Within hybrid DFT (HSE06), tetragonal WIr in P4/mmm is found to have a density of states N(E) averaged over approximately EF ± 0.2 eV of 0.298 states/eV per atom and an average electron speed at the Fermi level of 10.92 10⁵ m/s.
Within hybrid DFT (HSE06), IrRhCdAl in F-43m is found to have a density of states N(E) averaged over approximately EF ± 0.2 eV of 0.231 states/eV per atom, an average electron speed at the Fermi level of 10.11 10⁵ m/s, an arithmetic mean of the Voigt and Reuss shear moduli of 81.65 GPa, a Hill-averaged Young's modulus of 215.7 GPa, a single-crystal elastic constant C11 of 295.3 GPa and a single-crystal elastic constant C12 of 153.7 GPa.
Within HISS, SrMgZnGa2 in I-4m2 (at 4 GPa) is found to have a density of states N(E) averaged over approximately EF ± 0.2 eV of 0.355 states/eV per atom.
Within BLYP, orthorhombic Nb2AlSiGe in Imm2 (remark: doubtful: it relaxed to a cell whose proportions differ from the given one's by over 8%) is found to have a density of states N(E) averaged over approximately EF ± 0.2 eV of 0.458 states/eV per atom.
tetragonal HfCo2Ag in P4/mmm (on the lattice of HfCo2Cu) was studied in r2SCAN+rVV10, where its density of states N(E) averaged over approximately EF ± 0.2 eV equals 0.352 states/eV per atom, its average electron speed at the Fermi level equals 3.446 10⁵ m/s, its spin polarization near the Fermi level equals -86.38 % and its largest local magnetic moment (spin contribution) equals 0.689 Bohr magnetons.
tetragonal Lu2PdAg in P4/mmm (+1.5% uniaxial strain along [110]) was studied in vdW-DF2 (remark: doubtful), where its density of states N(E) averaged over approximately EF ± 0.2 eV equals 0.630 states/eV per atom and its average electron speed at the Fermi level equals 6.047 10⁵ m/s.
Within revTPSS, hexagonal CaCdSi in P63/mmc is found to have a density of states N(E) averaged over approximately EF ± 0.2 eV of 0.167 states/eV per atom.
WMo2 in Cmme (on the lattice of NbMo2) was studied in DFT (PBEsol), where its density of states N(E) averaged over approximately EF ± 0.2 eV equals 0.595 states/eV per atom, its direction-averaged Drude plasma frequency equals 7.595 eV and its orientationally averaged ρλ figure of merit equals 7.259 10⁻¹⁶ Ω m².
Within DFT (r2SCAN), tetragonal CuTaAl6 in P4/mmm is found to have a density of states N(E) averaged over approximately EF ± 0.2 eV of 0.498 states/eV per atom.
Within rev-vdW-DF2, tetragonal ScZn2Sb in I4/mmm is found to have a density of states N(E) averaged over approximately EF ± 0.2 eV of 0.585 states/eV per atom and an average electron speed at the Fermi level of 5.700 10⁵ m/s.
Within hybrid DFT (HSE06), rhombohedral SrPtCuZn in R3m (+0.8% uniaxial strain along [1-100]) is found to have a density of states N(E) averaged over approximately EF ± 0.2 eV of 0.352 states/eV per atom, an average electron speed at the Fermi level of 7.080 10⁵ m/s, a strain energy of 0.359 meV per atom and a tension-positive uniaxial stress of 0.678 GPa.
Zr4GeC2S in P-6m2 was studied in r2SCAN+rVV10, where its density of states N(E) averaged over approximately EF ± 0.2 eV equals 0.357 states/eV per atom.